Computed values

Cleavage through a sheet of Ru on Co sites in the (111) plane of cubic cobalt disilicide (space group Fm$\bar{3}$m) (C1 fluorite type, Ru density 2.05 nm⁻² (1/4 planar primitive cells), cell kept neutral, split between atomic planes 1.53 Å apart, Si as the outermost layer on each side, Ru ending up on the relaxed post-cleavage surface) was studied in r2SCAN, where its Bader charge of Ru equals -1.47 e, its shortest Ru-Si distance equals 2.357 Å and its height of Ru above the outermost host atom equals -0.48 Å.